The (01-15) surface of delafossite CuScO2 (R-3m) (ending in half a plane of ScO2 over Cu) was studied in DFT-r2SCAN, where its surface energy σ equals 1.29 J/m2.